Simulation summary

Within r²SCAN, a (100)-oriented CeNiSb2 surface (space group P4/nmm, tetragonal) (13.0 Å film) (remark: doubtful: it includes the strain energy of another functional's geometry) is found to have a surface energy σ of 0.96 J m-2.
The (11-20) surface of TaNbN (space group P-3m1) (9.3 Å film) was studied in r²SCAN, where its surface energy σ equals 2.79 J m-2.
a (100)-oriented Y2PdGe2 surface (space group P4/mbm, tetragonal) (6.8 Å film) was studied in r2SCAN+SOC, where its surface energy σ equals 1.30 J m-2.
a (100)-oriented In3AsS2 surface (space group Immm, orthorhombic) (7.9 Å film) was studied in HSE06 (remark: doubtful: it includes the strain energy of another functional's geometry), where its surface energy σ equals 0.31 J m-2.